the first transition state in the aqueous cleavage of the Si-H bond of Si(GeH3)3-H (a cluster model of SiGe) by water (helped by NH3) (3 further explicit waters, etchant at 1 mol/L, associative path; at this point: Si-O forms and H transfer) was studied in ωB97M-V/SMD//B3LYP-D4, where its Wiberg bond index of the Si–H bond to the leaving group equals 0.93, its intrinsic atomic orbital partial charge on the central silicon atom equals 0.29 e, its IAO charge q(H) of the leaving atom equals -0.12 e and its WBI(Si–O, forming) equals 0.17. Within ωB97M-V/SMD//B3LYP-D4, the second transition state in the aqueous oxidation of the Si-H bond of Si-H at a corner of a ten-atom cage cut from silicon and capped with H, as on a (111) face (a cluster model of silicon) by H2O2 with F⁻ (3 further explicit waters, etchant at 1 mol/L, its parts already together, multistep oxidation; at this point: H-O forms, Si-H breaks, O-O breaks and H transfer) is found to have a Wiberg bond index of the Si–H bond to the leaving group of 0.65, an intrinsic atomic orbital partial charge on the central silicon atom of 0.40 e and an IAO charge q(H) of the leaving atom of -0.10 e. the intermediate in the aqueous cleavage of the Si-H bond of Si(SiH3)(OH)2-H (a cluster model of silicon) by OH⁻ with N(CH3)4⁺ (3 further explicit waters, etchant at 1 mol/L, its parts already together, associative path; at this point: adduct) was studied in ωB97M-V/SMD//B3LYP-D4, where its Wiberg bond index of the Si–H bond to the leaving group equals 0.73, its intrinsic atomic orbital partial charge on the central silicon atom equals 1.28 e and its IAO charge q(H) of the leaving atom equals -0.32 e. the first transition state in the aqueous cleavage of the Si-H bond of SiH2(NH2)-H (a cluster model of hydrogen-rich nitride or polysilazane) by F⁻ (3 further explicit waters, etchant at 1 mol/L, associative path; at this point: Si-F forms) was studied in ωB97M-V/SMD//B3LYP-D4, where its Wiberg bond index of the Si–H bond to the leaving group equals 0.91, its intrinsic atomic orbital partial charge on the central silicon atom equals 0.95 e, its IAO charge q(H) of the leaving atom equals -0.19 e and its WBI(Si–F, forming) equals 0.14. the second transition state in the aqueous oxidation of the Si-H bond of Si(SiH3)(SnH3)(OH)-H (a cluster model of SiGeSn) by peracetic acid (3 further explicit waters, etchant at 1 mol/L, multistep oxidation; at this point: 2 H transfers) was studied in ωB97M-V/SMD//B3LYP-D4, where its Wiberg bond index of the Si–H bond to the leaving group equals 0.87, its intrinsic atomic orbital partial charge on the central silicon atom equals 0.67 e and its IAO charge q(H) of the leaving atom equals -0.17 e. the transition state in the aqueous cleavage of the Si-H bond of Si-H at a corner of a ten-atom cage cut from silicon and capped with H, as on a (111) face (a cluster model of silicon) by HF with H3O⁺ (3 further explicit waters, etchant at 1 mol/L, its parts already together, direct path with no adduct; at this point: Si-F forms, Si-H breaks and H transfer) was studied in ωB97M-V/SMD//B3LYP-D4, where its Wiberg bond index of the Si–H bond to the leaving group equals 0.43, its intrinsic atomic orbital partial charge on the central silicon atom equals 0.51 e, its IAO charge q(H) of the leaving atom equals -0.26 e and its WBI(Si–F, forming) equals 0.45. the second transition state in the aqueous oxidation of the Si-H bond of Si(SiH3)3-H (a cluster model of silicon) by H2O2 (1 further explicit water, etchant at 1 mol/L, multistep oxidation; at this point: H-O forms, Si-H breaks and O-O breaks) was studied in ωB97M-V/SMD//B3LYP-D4, where its Wiberg bond index of the Si–H bond to the leaving group equals 0.75, its intrinsic atomic orbital partial charge on the central silicon atom equals 0.32 e and its IAO charge q(H) of the leaving atom equals -0.12 e. Within ωB97M-V/SMD//B3LYP-D4, the transition state in the aqueous cleavage of the Si-H bond of Si(OSiH3)(SiH3)2-H (a cluster model of silicon's native oxide) by acid hydrolysis with H3O⁺ (3 further explicit waters, etchant at 1 mol/L, direct path with no adduct; at this point: Si-O forms, Si-H breaks and 3 H transfers) (remark: a structure keeps a stray imaginary mode) is found to have a Wiberg bond index of the Si–H bond to the leaving group of 0.37, an intrinsic atomic orbital partial charge on the central silicon atom of 0.84 e, an IAO charge q(H) of the leaving atom of -0.24 e and a WBI(Si–O, forming) of 0.37.